DFT results

With MACE-MPA-0+D3(BJ) (machine-learned potential), we obtain for BaBrO6Rh [P312] a volume of 16 Å³ per atom.